{"formula": "TaTlCs2Se4", "sg": "I-42m, tetragonal", "xc": "PBEsol", "lowest zone-center optical phonon frequency (negative if imaginary) [cm-1]": 29.06, "average ε_∞": 5.080, "polarization-averaged long-wavelength refractive index": 2.254, "extraordinary minus ordinary refractive index": 0.418}
{"formula": "SnRb2TeO6", "sg": "R3, rhombohedral", "xc": "SevenNet-l3i5 (machine-learned potential)", "polycrystalline shear modulus in the Voigt-Reuss-Hill approximation [GPa]": 26.17, "isotropic Young's modulus in the Voigt–Reuss–Hill (VRH) scheme [GPa]": 66.73, "C11 [GPa]": 139.2, "C12 [GPa]": 65.51, "C13 [GPa]": 17.19, "C33 [GPa]": 48.75}
{"formula": "IrBaTe", "sg": "P-6m2, hexagonal", "xc": "PBEsol", "ΔE_f [eV per atom]": -0.63}
{"formula": "Hg2ZnSeTe2", "sg": "P3m1, trigonal", "xc": "r²SCAN", "remark": "doubtful: two programs disagree under PBEsol", "κ_L (⊥ c, 300 K) [W/mK]": 1.135}
{"formula": "AlZn2LiSe4", "sg": "I-4, tetragonal", "xc": "PBEsol", "K_0 [GPa]": 53}
{"formula": "AgInCl4", "sg": "I-4", "case": "at 3 GPa", "xc": "PET-MAD-S 1.6+D3(BJ) (machine-learned potential)", "lowest zone-center optical phonon frequency (negative if imaginary) [cm-1]": 37.26}
{"formula": "Al6GaN3As4", "sg": "C2/m, monoclinic", "xc": "r²SCAN", "remark": "without LO-TO splitting", "top zone-centre optical mode [cm-1]": 858}
{"formula": "PbCa3Se4", "sg": "Pmmm, orthorhombic", "xc": "AM05", "volume per atom [Å³ per atom]": 26.5}
{"formula": "dilithium oxide", "sg": "P42/mnm, tetragonal", "case": "started as Pnnm", "xc": "DD-r2SCANH", "computed E_gap [eV]": 6.89, "experiment": "Li2O (Fm-3m): band gap = 8.0 eV (single crystal)"}
{"formula": "VNbB8", "sg": "C2/m, monoclinic", "xc": "r²SCAN", "lattice parameter along the a axis [Å]": 5.816, "lattice parameter b [Å]": 5.736, "lattice parameter c [Å]": 5.810, "calculated density [g/cm³]": 4.498, "average nearest-neighbour interatomic distance [Å]": 1.882, "lattice angle β of the conventional cell [deg]": 118.7}
{"formula": "SrBa2Cl6", "sg": "P-62m, hexagonal", "case": "+1.5% shear strain between [1-100] and [0001]", "xc": "r2SCAN+D3(BJ)-ATM", "ε_s": 9.2}
{"formula": "La2Pt2SbAs", "sg": "C2/m", "xc": "MS0", "ΔE_f [eV per atom]": -1.33}
{"formula": "RhLaP", "sg": "I41md, tetragonal", "xc": "PET-MAD-S 1.6 (machine-learned potential)", "ΔE_f [eV per atom]": -1.41}
{"formula": "Mg4CsP3", "sg": "P4/mmm, tetragonal", "xc": "r²SCAN", "m_e* [m_0]": 0.36}
{"formula": "RhIr2V", "sg": "P4/mmm, tetragonal", "case": "+2% biaxial strain in the (110) plane", "xc": "r2SCAN+SOC", "volume per atom [Å³ per atom]": 14.1}
{"formula": "PbMg2GePAs3", "sg": "P1, triclinic", "xc": "r2SCAN+rVV10", "direction-averaged hole mass m_h (harmonic mean) [m_0]": 0.248}